DFT results

1. AlGa₂PAs₂ [P3m1, #156]: SevenNet-l3i5 (machine-learned potential) GH 33.30 GPa, polycrystalline Young's modulus (Hill) 85.68 GPa, C11 117.8 GPa, C12 46.34 GPa, C13 36.12 GPa, C33 129.2 GPa